- BaSr2RuO5 (space group Imm2): HSE06 max. atomic spin moment ms 0.272 μ_B
- tetragonal PbTiO3 (space group P4mm), chromium on the titanium site (CrTi), substitution level 1/8: r2SCAN (remark: doubtful) max. atomic spin moment ms 1.716 μ_B
- CePdGa6 (space group P4/mmm), neutral cerium-on-gallium antisite defect (CeGa) (next to 5 Ga), supercell of 32 atoms: PBEsol max. atomic spin moment ms 0.565 μ_B
- double perovskite Ca2FeSbO6: r2SCAN (remark: not the ground state) max. atomic spin moment ms 4.070 μ_B